r²SCAN ΔSCF on r²SCAN+rVV10 geometries gives a C atom (in C5H9N2, which has no bond to the surface; bonded to H and 2 N) of reacted 1,3-dimethylimidazol-2-ylidene (turned into C5H9N2 (with H from the slab, with no bond to the surface)) on amorphous SiO2 with 2.1 OSiMe3 and 2.1 OH per nm² (coverage 0.69 per nm²) (remark: not checked against measurements; one small patch, and a learned potential made the glass; the surface is metastable, as it has a lower form; other products may be lower) a core-level C 1s binding-energy shift (relative to C bonded to 2 N in gaseous IMe) of 2.23 eV, an initial-state part of the C 1s shift (relative to C bonded to 2 N in gaseous IMe) of 3.00 eV and a final-state (screening) part of the C 1s shift (relative to C bonded to 2 N in gaseous IMe) of -0.77 eV.

r²SCAN+rVV10 predicts that the band of the Si-O stretch of OH bonded to Si (mixed with the antisymmetric Si-N stretch of NH bonded to two Si; one mode per cell) at the reacting site after the step O-H* + HfCl4 → O-HfCl3* + HCl on β-Si3N4(0001) with 6.0 OH and 6.0 NH per nm² (1.5 nm² cell) (remark: not checked against measurements; the product may have lower forms) has an infrared intensity (per cell, field normal to the surface) of 25 km/mol.

ωB97M-V with measured sublimation enthalpies predicts that the reaction Co(tmeda)Cl2(g) + 2 HCOOH(g) → Co(s) + CH3N(CH3)CHCHN(CH3)CH3(g) + 2 CO2(g) + 2 H2(g) + 2 HCl(g) (tmeda: tetramethylethylenediamine) (remark: this method missed its lab check) has a reaction enthalpy at 298 K of 2.22 eV.

HSE06 ΔSCF on r²SCAN+rVV10 geometries gives a surface O atom (bonded to 2 La, and to Zr of the adsorbate; 0.2 Å below the adsorbate-free surface's top heavy atom; one of 2 alike) beside the adsorbed product of the step O-H* + O-Zr(NEtMe)3* → (O)2Zr(NEtMe)2* + HNEtMe (earlier: Zr(NEtMe)4 binds at O-H and loses NEtMe as HNEtMe) on hydroxylated (0001) slab of hexagonal La2O3 (OH coverage: 10.0 nm⁻²) (coverage 0.83 per nm²) (remark: its lab check passed, but had no case like this; one of several forms of this termination; the surface is metastable, as it has a lower form; the substrate's O line converged slowly; the product may have lower forms; a little less sure, as it converged slowly) a core-level O 1s binding-energy shift (relative to the substrate's own line) of 0.38 eV.